LAK on r2SCAN geometries predicts that an O atom (bonded to 1 In and 3 Ga; to 1 In and 2 Ga without the defect; 3.43 Å from the defect) at an O vacancy holding one H (charge -1; as H on metal; the missing O was bonded to 1 In, 1 Ga and 1 Zn; nearest metals Ga at 1.7 Å, Zn at 1.7 Å, In at 2.4 Å, Ga at 2.6 Å and In at 2.9 Å) in amorphous InGaZnO4 (remark: such values missed their lab check; a learned potential made the glass; it may ionize in a larger cell; metals trap two of the electrons, and in HSE06 such forms are almost never as stable as charge +1; the sign means little, as η is near 1) has a quadrupole coupling C_Q of ¹⁷O of 2.69 MHz.